Simulation summary

compound  space group  theory  result
CaYPd6  P4/mmm  r²SCAN  total magnetic moment per atom 0.0 μB per atom
orthorhombic Pb27TiSn8Te36  Pmm2  r2SCAN+rVV10  volume per atom 33 Å^3/atom
α-Ga4GeO8  C2/m  r²SCAN  mass density 5.61 g cm⁻³; signed distance to the hull of all other phases (positive above) 1 meV atom⁻¹; energy of cohesion 4.90 eV per atom
monoclinic Al2Ge2O7  P21/c  r2SCAN+rVV10  heat of formation -2.5 eV per atom